| compound | space group | functional | energy of Eu²⁺'s lowest 4f-5d absorption [eV] | energy of Eu²⁺'s 5d-4f emission [eV] |
|---|---|---|---|---|
| Li<sub>4</sub>Ca<sub>3</sub>Si<sub>2</sub>N<sub>6</sub> | P-1 | r2SCAN+U ΔSCF, scaled to measurement | 1.38 | 1.10 |